Calculations on alpha-PbO2-type germanium oxide with r²SCAN+rVV10 yield a DOS effective mass of electrons mde of 0.25 m0, a valence-band DOS effective mass of 4.73 m0, a minimum energy separation to the next conduction band for states near the CBM of 3.80 eV, an electron effective mass in the lightest direction of 0.24 m0, a maximum directional electron effective mass of 0.26 m0 and an energy separation between the CBM and the opposite-spin conduction band edge of 0.00 eV.